Computed values

HISS + transition-state theory with a kT/h prefactor run on an N dangling bond (backed by two Si) near the interface of Si2N2O on Si(001), 0.9 Å into the amorphous Si2N2O from interface 1, total charge -1, reaction: N-H + H in a bond of the channel → bare N + H2 (remark: one path at one site in one model; the bonds that change differ from those named; not checked against measurements) finished: log10 of the zero-point-corrected forward rate per second (at 125 °C) = -6.5, log10 of the zero-point-corrected forward rate per second (at 400 °C) = 1.6, log10 of the zero-point-corrected reverse rate per second (at 125 °C) = 1.6, log10 of the zero-point-corrected reverse rate per second (at 400 °C) = 6.4
PBEsol run on Al1 Co1 in Pm-3m, unsupported nanowire of diameter 1.06 nm with its axis along [111], made, 38 atoms per unit cell, composition Al19Co19, T = 300 K, transport along the wire axis (remark: not checked against measurements) finished: ballistic conductance (Fermi level shifted by -0.2 eV) = 7.56 G₀, ballistic conductance (Fermi level shifted by -0.1 eV) = 7.71 G₀, ballistic conductance (Fermi level shifted by +0.1 eV) = 6.03 G₀, ballistic conductance (Fermi level shifted by +0.2 eV) = 6.09 G₀